{"compound": "AgTeSe3", "space_group": "C2/m", "method": "r2SCAN+rVV10", "mean Bader atomic volume of silver [Å3]": 22.4, "mean Bader atomic volume of tellurium [Å3]": 26.9, "mean Bader atomic volume of selenium [Å3]": 26.0}
{"compound": "trigonal La₂Pt₄InSn", "space_group": "P3̄m1, No. 164", "method": "r²SCAN", "mean Bader atomic volume of lanthanum [Å3]": 20.6, "mean Bader atomic volume of platinum [Å3]": 24.0, "mean Bader atomic volume of indium [Å3]": 18.8, "mean Bader atomic volume of tin [Å3]": 20.6}
{"compound": "orthorhombic Sc₂ZrPdCu₂Al₃", "space_group": "Amm2, No. 38", "method": "r²SCAN", "mean Bader atomic volume of scandium [Å3]": 11.5, "mean Bader atomic volume of zirconium [Å3]": 15.8, "mean Bader atomic volume of palladium [Å3]": 29.9, "mean Bader atomic volume of copper [Å3]": 24.2, "mean Bader atomic volume of aluminum [Å3]": 11.8}
{"compound": "orthorhombic Sr₂AlSi₃", "space_group": "Imm2, No. 44", "method": "r²SCAN", "mean Bader atomic volume of strontium [Å3]": 19.0, "mean Bader atomic volume of aluminum [Å3]": 16.2, "mean Bader atomic volume of silicon [Å3]": 28.8}
{"compound": "monoclinic KCr₅S₈", "space_group": "C2/m, No. 12", "method": "r²SCAN", "mean Bader atomic volume of potassium [Å3]": 21.4, "mean Bader atomic volume of chromium [Å3]": 9.5, "mean Bader atomic volume of sulfur [Å3]": 23.8}
{"compound": "orthorhombic RbNa₅Te₃", "space_group": "Cmcm, No. 63", "method": "r2SCAN+rVV10", "mean Bader atomic volume of rubidium [Å3]": 33.5, "mean Bader atomic volume of sodium [Å3]": 11.0, "mean Bader atomic volume of tellurium [Å3]": 68.5}
{"compound": "Y2PdPtIn4", "space_group": "Amm2", "method": "r²SCAN", "mean Bader atomic volume of yttrium [Å3]": 16.8, "mean Bader atomic volume of palladium [Å3]": 23.5, "mean Bader atomic volume of platinum [Å3]": 26.8, "mean Bader atomic volume of indium [Å3]": 23.0}
{"compound": "tetragonal PuMnRuSi₂", "space_group": "I4̄m2, No. 119", "method": "r²SCAN", "mean Bader atomic volume of plutonium [Å3]": 19.8, "mean Bader atomic volume of manganese [Å3]": 12.1, "mean Bader atomic volume of ruthenium [Å3]": 19.0, "mean Bader atomic volume of silicon [Å3]": 16.0}
{"compound": "orthorhombic La₂YAu₃", "space_group": "Cmmm, No. 65", "method": "r²SCAN", "mean Bader atomic volume of lanthanum [Å3]": 22.7, "mean Bader atomic volume of yttrium [Å3]": 15.7, "mean Bader atomic volume of gold [Å3]": 30.6}
{"compound": "rhombohedral Y₃Zr₃NbN₈", "space_group": "R3̄m, No. 166", "method": "r²SCAN", "mean Bader atomic volume of yttrium [Å3]": 13.0, "mean Bader atomic volume of zirconium [Å3]": 11.4, "mean Bader atomic volume of niobium [Å3]": 9.9, "mean Bader atomic volume of nitrogen [Å3]": 15.0}
{"compound": "trigonal BaAlPbH", "space_group": "P3m1, No. 156", "method": "r2SCAN+rVV10", "mean Bader atomic volume of barium [Å3]": 28.3, "mean Bader atomic volume of aluminum [Å3]": 13.2, "mean Bader atomic volume of lead [Å3]": 46.3, "mean Bader atomic volume of hydrogen [Å3]": 11.4}
{"compound": "tetragonal Sr₅Sb₃O", "space_group": "I4/mcm, No. 140", "method": "r2SCAN+rVV10", "mean Bader atomic volume of strontium [Å3]": 21.1, "mean Bader atomic volume of antimony [Å3]": 53.5, "mean Bader atomic volume of oxygen [Å3]": 19.0}
{"compound": "tetragonal NbRu₅Ga₄", "space_group": "P4/mmm, No. 123", "method": "r²SCAN", "mean Bader atomic volume of niobium [Å3]": 11.9, "mean Bader atomic volume of ruthenium [Å3]": 16.7, "mean Bader atomic volume of gallium [Å3]": 11.2}
{"compound": "triclinic LiH₄IO₆·H₂O", "space_group": "P1̄, No. 2", "method": "r2SCAN+rVV10", "mean Bader atomic volume of lithium [Å3]": 3.0, "mean Bader atomic volume of hydrogen [Å3]": 1.6, "mean Bader atomic volume of iodine [Å3]": 8.5, "mean Bader atomic volume of oxygen [Å3]": 15.7}
{"compound": "monoclinic Pb₃MnBr₆Cl₂", "space_group": "C2/m, No. 12", "method": "r2SCAN+U+rVV10", "mean Bader atomic volume of lead [Å3]": 25.1, "mean Bader atomic volume of manganese [Å3]": 12.5, "mean Bader atomic volume of bromine [Å3]": 38.1, "mean Bader atomic volume of chlorine [Å3]": 34.6}
{"compound": "monoclinic CoPt₂Se₆", "space_group": "C2/m, No. 12", "method": "r2SCAN+rVV10", "mean Bader atomic volume of cobalt [Å3]": 10.4, "mean Bader atomic volume of platinum [Å3]": 17.4, "mean Bader atomic volume of selenium [Å3]": 23.9}
{"compound": "Ba2YGaS5", "space_group": "P-1", "method": "r2SCAN+rVV10", "mean Bader atomic volume of barium [Å3]": 26.1, "mean Bader atomic volume of yttrium [Å3]": 14.7, "mean Bader atomic volume of gallium [Å3]": 11.8, "mean Bader atomic volume of sulfur [Å3]": 31.2}
{"compound": "monoclinic Zr₃ZnAl₃", "space_group": "C2/m, No. 12", "method": "r²SCAN", "mean Bader atomic volume of zirconium [Å3]": 17.5, "mean Bader atomic volume of zinc [Å3]": 21.7, "mean Bader atomic volume of aluminum [Å3]": 19.2}
{"compound": "monoclinic CsRaSiO₃(OH)", "space_group": "P2₁, No. 4", "method": "r²SCAN", "mean Bader atomic volume of cesium [Å3]": 32.4, "mean Bader atomic volume of radium [Å3]": 29.9, "mean Bader atomic volume of hydrogen [Å3]": 1.7, "mean Bader atomic volume of silicon [Å3]": 3.0, "mean Bader atomic volume of oxygen [Å3]": 17.8}
{"compound": "hexagonal YPt₄In₄", "space_group": "P6₃/mmc, No. 194", "method": "r²SCAN", "mean Bader atomic volume of yttrium [Å3]": 14.4, "mean Bader atomic volume of platinum [Å3]": 23.4, "mean Bader atomic volume of indium [Å3]": 18.3}
{"compound": "monoclinic Sc₂NiPtSb₂", "space_group": "Pm, No. 6", "method": "r²SCAN", "mean Bader atomic volume of scandium [Å3]": 11.3, "mean Bader atomic volume of nickel [Å3]": 17.2, "mean Bader atomic volume of platinum [Å3]": 25.8, "mean Bader atomic volume of antimony [Å3]": 27.5}
{"compound": "rhombohedral SmCo₁₂B₆", "space_group": "R3̄m, No. 166", "method": "r²SCAN", "mean Bader atomic volume of samarium [Å3]": 16.8, "mean Bader atomic volume of cobalt [Å3]": 10.3, "mean Bader atomic volume of boron [Å3]": 7.8}
{"compound": "Nd2Ni7P4", "space_group": "Pmn21", "method": "r²SCAN", "mean Bader atomic volume of neodymium [Å3]": 17.4, "mean Bader atomic volume of nickel [Å3]": 11.7, "mean Bader atomic volume of phosphorus [Å3]": 15.6}
{"compound": "tetragonal Ti₂Ir₉Zn", "space_group": "P4/mmm, No. 123", "method": "r²SCAN", "mean Bader atomic volume of titanium [Å3]": 8.2, "mean Bader atomic volume of iridium [Å3]": 16.1, "mean Bader atomic volume of zinc [Å3]": 9.4}
{"compound": "orthorhombic BiCuNiO₄", "space_group": "Imma, No. 74", "method": "r2SCAN+U", "mean Bader atomic volume of bismuth [Å3]": 13.3, "mean Bader atomic volume of copper [Å3]": 13.5, "mean Bader atomic volume of nickel [Å3]": 8.9, "mean Bader atomic volume of oxygen [Å3]": 12.6}
{"compound": "hexagonal Mg₃RuIr₂Sn₃", "space_group": "P6̄2m, No. 189", "method": "r²SCAN", "mean Bader atomic volume of magnesium [Å3]": 5.7, "mean Bader atomic volume of ruthenium [Å3]": 22.0, "mean Bader atomic volume of iridium [Å3]": 28.8, "mean Bader atomic volume of tin [Å3]": 21.2}
{"compound": "monoclinic AgAs₃S₅", "space_group": "C2/m, No. 12", "method": "r²SCAN", "mean Bader atomic volume of silver [Å3]": 19.7, "mean Bader atomic volume of arsenic [Å3]": 17.5, "mean Bader atomic volume of sulfur [Å3]": 23.7}
{"compound": "monoclinic TiNb₆Mo₂", "space_group": "C2/m, No. 12", "method": "r²SCAN", "mean Bader atomic volume of titanium [Å3]": 11.5, "mean Bader atomic volume of niobium [Å3]": 17.4, "mean Bader atomic volume of molybdenum [Å3]": 20.0}
{"compound": "triclinic Lu(ClO₄)₃·3H₂O", "space_group": "P1̄, No. 2", "method": "r2SCAN+rVV10", "mean Bader atomic volume of lutetium [Å3]": 11.4, "mean Bader atomic volume of hydrogen [Å3]": 1.7, "mean Bader atomic volume of chlorine [Å3]": 5.3, "mean Bader atomic volume of oxygen [Å3]": 15.6}
{"compound": "trigonal Cs₃CaSn₂Br₉", "space_group": "P3̄m1, No. 164", "method": "r2SCAN+rVV10", "mean Bader atomic volume of cesium [Å3]": 43.3, "mean Bader atomic volume of calcium [Å3]": 13.2, "mean Bader atomic volume of tin [Å3]": 21.8, "mean Bader atomic volume of bromine [Å3]": 42.2}
{"compound": "tetragonal Cs₂TiI₂Cl₄", "space_group": "I4/mmm, No. 139", "method": "r2SCAN+rVV10", "mean Bader atomic volume of cesium [Å3]": 37.5, "mean Bader atomic volume of titanium [Å3]": 8.9, "mean Bader atomic volume of iodine [Å3]": 45.5, "mean Bader atomic volume of chlorine [Å3]": 31.3}
{"compound": "stishovite (SiO₂)", "space_group": "P4₂/mnm, No. 136", "method": "r²SCAN", "mean Bader atomic volume of silicon [Å3]": 2.5, "mean Bader atomic volume of oxygen [Å3]": 10.4}